Calculated properties

We ran SCAN+rVV10 on orthorhombic Ru₂BC₃ (Fmm2) (remark: doubtful: it includes the strain energy of another functional's geometry) and found that its E_form is 0.4 eV/atom.
We ran PBEsol on rhombohedral Li₃TaSSe₃ (R3m) and found that its E_form is -1.0 eV/atom.
When rhombohedral NiPbF₆ (R3̄) is calculated with SCAN (remark: doubtful: it includes the strain energy of another functional's geometry), the E_form is -2.2 eV/atom.
We ran BEEF-vdW on orthorhombic RuPd₃Pt₂Si₃ (Amm2) and found that its E_form is -0.6 eV/atom.
When trigonal AlSnTe₃ (P3̄1m) is calculated with r²SCAN+D3(BJ), the E_form is -0.3 eV/atom.
We ran rev-vdW-DF2 on trigonal ordered MoS₀.₇₅Se₀.₂₅Te (P3m1) and found that its E_form is -0.5 eV/atom.
We ran HSE06 on orthorhombic Mg₂PtPd₃ (Cmmm) and found that its E_form is -0.7 eV/atom.
We ran vdW-DF2 on orthorhombic PbSnTe₂ (Amm2) (remark: doubtful: it includes the strain energy of another functional's geometry) and found that its E_form is -0.2 eV/atom.